Simulation summary

At the r2SCAN+rVV10 level, PdSe (Fm-3m) shows a heat of formation of -0.3 eV per atom.